Calculated properties

α-MnTe2O5; r2SCAN+U; ΔEf: -1.4 eV atom⁻¹
WNi2Zn (P4/mmm); r²SCAN; ΔEf: -0.1 eV atom⁻¹
Fe2HfB2 (I4/mmm); r²SCAN; ΔEf: -0.6 eV atom⁻¹
Pd12Ni3Cr (P4/mmm); r²SCAN; ΔEf: 0.0 eV atom⁻¹
MnTe6O13 (R-3); r2SCAN+U; ΔEf: -1.3 eV atom⁻¹
IrV12Ge3 (Pmmm); r²SCAN; ΔEf: -0.4 eV atom⁻¹
NpB6 (Pm-3m); r²SCAN; ΔEf: -0.5 eV atom⁻¹
SrCaTc2O8 (I-4); r²SCAN; ΔEf: -2.3 eV atom⁻¹
KNa2SbF6 (R3); r²SCAN; ΔEf: -2.8 eV atom⁻¹
IrZn2K3O6 (C2/m); r²SCAN; ΔEf: -1.4 eV atom⁻¹
Cu3FeZr4 (P4/mmm); r²SCAN; ΔEf: -0.1 eV atom⁻¹
Cd2Na2TeO6 (C2/m); r²SCAN; ΔEf: -1.5 eV atom⁻¹